Calculated properties

## CdBi2 (C2/m)
r2SCAN+rVV10 results
average volume of cadmium atoms by Bader partitioning: 23.8 Å^3
average volume of bismuth atoms by Bader partitioning: 32.8 Å^3

## vanadium nitride (I41md, No. 109)
r2SCAN results
average volume of vanadium atoms by Bader partitioning: 7.8 Å^3
average volume of nitrogen atoms by Bader partitioning: 9.1 Å^3

## Cr2FeNaO8 (C2/m, No. 12)
r2SCAN+U results
average volume of sodium atoms by Bader partitioning: 8.7 Å^3
average volume of iron atoms by Bader partitioning: 7.5 Å^3
average volume of chromium atoms by Bader partitioning: 7.3 Å^3
average volume of oxygen atoms by Bader partitioning: 16.1 Å^3

## L21 AlMnCo2
r2SCAN results
average volume of cobalt atoms by Bader partitioning: 14.8 Å^3
average volume of manganese atoms by Bader partitioning: 10.5 Å^3
average volume of aluminum atoms by Bader partitioning: 5.3 Å^3